Computed values

tetragonal TiTaN2 (titanium tantalum nitride) (I4_1/amd), Bi diffusing by the vacancy mechanism, ordered alloy, substitutional on the N site, paired with a N vacancy
functional: RPBE on r²SCAN geometries
remark: not checked against measurements
solute-vacancy binding energy (positive if they attract): 0.82 eV

WC (P-6m2), Ir migration by the vacancy mechanism, on W's site, paired with a vacancy of W
functional: DFT (r2SCAN)
remark: not checked against measurements
solute-vacancy binding energy (positive if they attract): 0.66 eV

cubic ScAl intermetallic (Pm-3m), Hf diffusing by the vacancy mechanism, on the Sc sublattice, in a pair with one Sc vacancy
functional: PBEsol on r²SCAN geometries
remark: not checked against measurements
solute-vacancy binding energy (positive if they attract): 0.05 eV

NbN (P-6m2), Mn migration by the vacancy mechanism, on Nb's site, paired with a vacancy of Nb
functional: RPBE on r²SCAN geometries
remark: not checked against measurements
solute-vacancy binding energy (positive if they attract): 0.16 eV

hexagonal V2AlC (vanadium aluminum carbide) (P6_3/mmc), Hf diffusing by the vacancy mechanism, on the Al sublattice, in a pair with one Al vacancy
functional: PBEsol on r²SCAN geometries
remark: not checked against measurements
solute-vacancy binding energy (positive if they attract): 0.02 eV

cubic RuSi (ruthenium silicide) (Pm-3m), La diffusing by the vacancy mechanism, on the Si sublattice, in a pair with one Si vacancy
functional: DFT (r2SCAN)
remark: not checked against measurements
solute-vacancy binding energy (positive if they attract): 0.05 eV

hexagonal Ti3SiC2 (P6_3/mmc), In diffusing by the vacancy mechanism, on the Si sublattice, in a pair with one Si vacancy
functional: optB86b-vdW on r²SCAN geometries
remark: not checked against measurements
solute-vacancy binding energy (positive if they attract): -0.03 eV

hexagonal TaB2 (tantalum boride) (P6/mmm), K diffusing by the vacancy mechanism, on the Ta sublattice, in a pair with one Ta vacancy
functional: PBEsol on r²SCAN geometries
remark: not checked against measurements
solute-vacancy binding energy (positive if they attract): -0.02 eV

cubic PtAl2 intermetallic (Fm-3m), Ge diffusing by the vacancy mechanism, on the Al sublattice, in a pair with one Al vacancy
functional: RPBE on r²SCAN geometries
remark: not checked against measurements
solute-vacancy binding energy (positive if they attract): 0.16 eV

Ta2AlC (P63/mmc), Y migration by the vacancy mechanism, starting from Y on Al's site and a vacancy of Al, whose lowest pair has Y moved to Ta's site
functional: optB86b-vdW on r²SCAN geometries
remark: not checked against measurements; the host rearranges differently round the pair and the lone vacancy
solute-vacancy binding energy (positive if they attract): 0.37 eV

Ni3Si (Pm-3m), Pd migration by the vacancy mechanism, on Ni's site, paired with a vacancy of Ni
functional: PBEsol on r²SCAN geometries
remark: not checked against measurements
solute-vacancy binding energy (positive if they attract): 0.20 eV

cubic TiN (titanium nitride) (Fm-3m), Sb diffusing by the vacancy mechanism, on the Ti sublattice, in a pair with one Ti vacancy
functional: DFT (r2SCAN)
remark: not checked against measurements
solute-vacancy binding energy (positive if they attract): 0.37 eV